Simulation summary

a 2H-zinc selenide(10-10) slab (13.8 Å film) was studied in MACE-MPA-0 (machine-learned potential), where its E$_{surf}$ equals 0.28 J/m². In experiments on ZnSe (F-43m), the surface energy is 0.6 J/m² ((110) face, fracture energy, fracture experiments).